bare W(110), reaction [C2H6N]* + HfI4 → I* + [C2H6N]HfI3 at a full inhibitor layer of bis(dimethylamino)dimethylsilane (bound by SiMe2(NMe2)2 → SiC4H12N* + C2H6N*; 1.3 per nm²), 1.48 nm² cell, gas at 10 Pa; transition-state theory on r²SCAN+rVV10 (remark: not checked against measurements; an unconfirmed saddle; with estimated vibrations); log10 of the net rate per site in s⁻¹ at 150 °C, for this reaction in the absence of competing ones -4.1; log10 of the net rate per site in s⁻¹ at 250 °C, for this reaction in the absence of competing ones -3.5; log10 of the net rate per site in s⁻¹ at 350 °C, for this reaction in the absence of competing ones -3.1